First-principles data

amorphous InGaZnO₄ cooled from the melt at 3 K/ps, Ga atom (bonded to 4 O at 1.80 to 1.90 Å) (the higher in coupling of 2 such), pristine, quenched model 1 by r²SCAN (remark: such values missed their lab check; a learned potential made the glass) → ⁷¹Ga QCC (C_Q) 19.6 MHz, quadrupolar asymmetry parameter ηQ 0.84
amorphous In-Ga-Zn oxide (In:Ga:Zn = 1:4:1), Ga atom (bonded to 4 O; 3.22 Å from the defect) at an O vacancy holding one H (charge -1; as H on metal; the missing O was bonded to 1 In and 2 Ga; nearest metals Ga at 1.7 Å, In at 1.8 Å, Ga at 2.3 Å, Ga at 3.2 Å and Ga at 3.3 Å) by LAK on r2SCAN geometries (remark: such values missed their lab check; a learned potential made the glass; metals trap two of the electrons, and in HSE06 such forms are almost never as stable as charge +1) → ⁷¹Ga QCC (C_Q) -13.1 MHz